{"formula": "interstitial O near the SiO2/4H-SiC interfaces on both polar faces (model 3)", "case": "2.8 Å into the amorphous SiO2 from interface 1, the Si face, (0001), of 4H-SiC against SiO2, bonded to 2 Si at charge 0, bonded to 2 Si at charge -2, Fermi level at the VBM of 4H-SiC, against O2 molecules", "xc": "DFT (r2SCAN)", "remark": "one site in one model; the defect moves or rebonds away from this site; not checked against measurements", "formation energy of the 0 charge state [eV]": 1.54}
{"formula": "adsorbed CN on CoAl(110) (mixed Al/Co termination, Al(CH3) precoverage 6.6 nm⁻²)", "case": "simulation cell of 0.91 nm² in the surface plane", "xc": "r2SCAN+rVV10//rev-vdW-DF2", "remark": "the same calculation in rev-vdW-DF2 missed its lab check on clean surfaces; the program warned about an electronic state; the slab's lower magnetic state isn't used", "E_form (ref. CH4(g), NH3(g), H2(g)) [eV]": 2.38, "change in E_ads with respect to the pristine surface (positive = less strongly bound) [eV]": 0.65}
{"formula": "an N vacancy near the interface of SiO2 on Si3N4 (model 2)", "case": "1.2 Å into the amorphous Si3N4 from interface 2, at a site bonded to 3 Si, Fermi level at the VBM of amorphous Si3N4, against N2 molecules", "xc": "hybrid DFT (HSE06)", "remark": "one site in one model; the defect moves or rebonds away from this site; not checked against measurements", "formation energy of the +1 charge state [eV]": 1.77}
{"formula": "Ir(PF3)4(ads) on O-precovered Ir(111) with an O areal density of 5.0 × 10^14 cm⁻²", "case": "simulation cell of 1.61 nm² in the surface plane", "xc": "r2SCAN+rVV10//rev-vdW-DF2", "remark": "the same calculation in rev-vdW-DF2 missed its lab check on clean surfaces; a pose with a barely broken bond is lower; an adsorbed state may be short-lived", "formation energy relative to Ir(s), HF(g), PH3(g) and H2(g) [eV]": -9.81, "change in E_ads with respect to the pristine surface (positive = less strongly bound) [eV]": 1.05}
{"formula": "c-CCCHCHCHCH/Rh(100)", "xc": "RPBE//rev-vdW-DF2", "remark": "the same calculation in rev-vdW-DF2 missed its lab check", "formation energy relative to CH4(g) and H2(g) [eV]": 7.34}
{"formula": "adsorbed CH3CH2C on the Al/Cu-terminated (001) facet of the η2 phase of CuAl (lattice parameters a > c > b)", "xc": "RPBE//rev-vdW-DF2", "remark": "the same calculation in rev-vdW-DF2 missed its lab check", "formation energy relative to CH4(g) and H2(g) [eV]": 3.49}
{"formula": "cyclo[C(CH3)CH(SiI)CHCHCH] adsorbed on the mixed Sc/Si termination of ScSi(010), axes labelled c < a < b", "xc": "r2SCAN+rVV10//rev-vdW-DF2", "remark": "the same calculation in rev-vdW-DF2 missed its lab check; an adsorbate has partly split; some starts fell apart, so it may be short-lived", "energy of formation from CH4(g), SiH4(g), HI(g) and H2(g) [eV]": 5.55}
{"formula": "adsorbed SiI2N(CH3)2 on Si–Ti-terminated C54-TiSi2(131) (lattice constants ordered a < b < c)", "xc": "rev-vdW-DF2", "remark": "this method missed its lab check; an adsorbate has partly split; some starts fell apart, so it may be short-lived", "E_f vs. CH4(g), NH3(g), SiH4(g), HI(g) and H2(g) [eV]": -2.69}
{"formula": "interstitial Cl in amorphous In-Ga-Zn-O with an In:Ga:Zn atomic ratio of 2:1:1", "case": "mean over sites, EF = Ec, versus ½Cl2", "xc": "HISS", "remark": "a learned potential made the glass; not checked against measurements", "energy required to form the defect in charge state -1 [eV]": -1.39}
{"formula": "HCOO(ads) on PhEt/Ru(10-15) (PhEt coverage 1.8 nm⁻²)", "case": "1.69 nm² cell, PhEt: ethylbenzene", "xc": "RPBE//rev-vdW-DF2", "remark": "the same calculation in rev-vdW-DF2 missed its lab check on clean surfaces", "E_form (ref. H2O(g), CH4(g), H2(g)) [eV]": 0.44}
{"formula": "AlCl4* on Al/Ru-terminated RuAl(110)", "xc": "RPBE//rev-vdW-DF2", "remark": "the same calculation in rev-vdW-DF2 missed its lab check; some starts fell apart, so it may be short-lived", "formation energy, ΔE_form, using solid Al, HCl gas and H2 gas as references [eV]": -4.63}
{"formula": "interstitial F in non-crystalline Ga-Zn oxide of metal ratio Ga:Zn = 1:1", "case": "site where it relaxes to a fluoride ion in the -1 charge state, d(F–Zn) = 2.01, 2.03, 2.43 Å, EF = EC, μ_F = ½E(F2)", "xc": "HISS", "remark": "a learned potential made the glass; not checked against measurements; one site in one model; includes a lasting rearrangement of the glass", "energy required to form the defect in charge state -1 [eV]": -4.96}
{"formula": "additional O atom adsorbed on the Si-terminated (110) surface of Mo3Si carrying 17.7 preadsorbed O per nm²", "case": "simulation cell of 1.35 nm² in the surface plane", "xc": "r2SCAN+rVV10//rev-vdW-DF2", "remark": "the same calculation in rev-vdW-DF2 missed its lab check on clean surfaces; the surface itself rearranges; the layer rearranges into a lower form than its reference; the layer has a lower arrangement that the search missed; may include a further rebuilding of the surface", "formation energy relative to H2O(g) and H2(g) [eV]": -0.83, "change in E_ads with respect to the pristine surface (positive = less strongly bound) [eV]": -0.23}
{"formula": "interstitial O in non-crystalline InGaZnO4", "case": "at a site where it rests at charge 0 as a peroxide ion, with O bonded to Ga at 2.04 Å, Zn at 2.16 Å, In at 2.27 Å, and O bonded to Ga at 2.06 Å, Ga at 2.15 Å, In at 2.42 Å, Fermi level at the conduction band minimum, against ½O2", "xc": "DFT (r2SCAN)", "remark": "a learned potential made the glass; not checked against measurements, and a related check on crystals missed; one site in one model; includes a lasting rearrangement of the glass", "energy required to form the defect in charge state -2 [eV]": -1.09}
{"formula": "interstitial H near the interface of Al2O3 on Al0.25Ga0.75N(0001)", "case": "2.1 Å into the amorphous Al2O3 from interface 2, the N face, (000-1), of Al0.25Ga0.75N against Al2O3, bonded to 1 O at charge +1, bonded to 2 Al at charge -1, Fermi level at the VBM of Al0.25Ga0.75N, against H2 molecules", "xc": "DFT (r2SCAN)", "remark": "one site in one model; not checked against measurements", "formation energy of the +1 charge state [eV]": -1.16, "formation energy of the 0 charge state [eV]": 2.42}
{"formula": "oxygen vacancy (V_O) close to the interface between amorphous Y2O3 and amorphous SiO2", "case": "mixed Si/Y coordination (2 Si, 1 Y), 1.3 Å inside a-SiO2 from interface 1, EF at the top of the a-Y2O3 valence band, μ set by molecular O2", "xc": "HISS", "remark": "one site in one model; includes a wider rearrangement of the stack; not converged with the cell's size; not checked against measurements", "formation energy of the +2 charge state [eV]": 0.41, "formation energy of the +1 charge state [eV]": 3.67}
{"formula": "SiH3 on the Ni-terminated (100) surface of δ-Ni2Si (axes b < a < c) bearing 5.7 Cl atoms per nm²", "case": "simulation cell of 1.05 nm² in the surface plane", "xc": "optB88-vdW//rev-vdW-DF2", "remark": "the same calculation in rev-vdW-DF2 missed its lab check on clean surfaces", "formation energy relative to SiH4(g) and H2(g) [eV]": -1.21, "change in E_ads with respect to the pristine surface (positive = less strongly bound) [eV]": 0.42}
{"formula": "Al(N(CH3)2)(EtCp) adsorbed on Al-terminated NiAl(100)", "xc": "optB88-vdW//rev-vdW-DF2", "remark": "the same calculation in rev-vdW-DF2 missed its lab check; an adsorbate's ring lies on the surface, and has nearly left its metal", "formation energy relative to Al(s), CH4(g), NH3(g) and H2(g) [eV]": 5.17}
{"formula": "interstitial O in non-crystalline In-Zn oxide of metal ratio In:Zn = 2:1", "case": "site whose q = 0 relaxed structure is a peroxide, In–O distances 2.21 and 2.37 Å to one O and 2.18 and 2.18 Å to its partner, n-type limit with EF at the CBM, ½O2 reservoir", "xc": "DFT (r2SCAN)", "remark": "a learned potential made the glass; not checked against measurements, and a related check on crystals missed; one site in one model; includes a lasting rearrangement of the glass", "energy required to form the defect in charge state 0 [eV]": 0.42, "energy required to form the defect in charge state -2 [eV]": -0.42}
{"formula": "Al_Ga defect near the Al2O3-on-GaN(0001) interface", "case": "6.1 Å into the GaN from interface 1, the Ga face, (0001), of GaN against Al2O3, at a site bonded to 4 N, Fermi level at the VBM of GaN, against fcc Al and α-Ga", "xc": "hybrid DFT (HSE06)", "remark": "one site in one model; a hybrid's energy for a metal is a doubtful reference; not checked against measurements", "formation energy of the 0 charge state [eV]": -1.86}
{"formula": "interstitial H in amorphous In-Ga-Sn-O with an In:Ga:Sn atomic ratio of 1:1:1", "case": "mean over sites, EF = Ec, versus ½H2", "xc": "DFT (r2SCAN)", "remark": "a learned potential made the glass; not checked against measurements", "energy required to form the defect in charge state +1 [eV]": -1.19, "defect formation energy for q = -1, with only the hydride counted at q = -1 [eV]": 1.56}
{"formula": "C interstitial near the Si4O5N2–Si(001) interface", "case": "0.7 Å into the Si from interface 2, bonded to 1 H + 3 Si at charge +2, bonded to 3 Si at charge -2, Fermi level at the VBM of Si, against graphite", "xc": "HISS", "remark": "one site in one model; includes a wider rearrangement of the stack; its rebonding leaves an atom further out short of a bond; not converged with the cell's size; not checked against measurements", "formation energy of the -2 charge state [eV]": 5.59}
{"formula": "Ni(cyclo[CCHCHCHCH])(CH2CHCH2) adsorbed on Ni/Si-terminated NiSi(010) (axes b < a < c)", "xc": "RPBE//rev-vdW-DF2", "remark": "the same calculation in rev-vdW-DF2 missed its lab check; an adsorbate's ring lies on the surface, and has nearly left its metal", "formation energy, ΔE_form, using solid Ni, CH4 gas and H2 gas as references [eV]": 9.64}
{"formula": "SiH2I on Si-terminated NiSi2(111) with 7.8 Cl atoms per nm² preadsorbed", "case": "simulation cell of 1.15 nm² in the surface plane", "xc": "r2SCAN+rVV10//rev-vdW-DF2", "remark": "the same calculation in rev-vdW-DF2 missed its lab check on clean surfaces; the surface itself rearranges", "E_form (ref. SiH4(g), HI(g), H2(g)) [eV]": 0.14, "change in E_ads with respect to the pristine surface (positive = less strongly bound) [eV]": 1.83}